DFT results

Within LDA on r2SCAN+rVV10 geometries, an isolated slab with 6 metal-atom layers built from bulk P42/nmc ZrO2 in the (110) orientation (indices referred to a 3.6 × 3.6 × 5.2 Å cell, 1 × (2 N substituting for 3 O) per 26 Å² surface cell on each side) (remark: not checked against measurements; the bare film is only metastable; it may have no barrier to the lower form; only metastable) is found to have an energy change from the bare film (per 3 O replaced by 2 N, taking up NH3 and giving off H2O, negative if favorable) of 4.732 eV.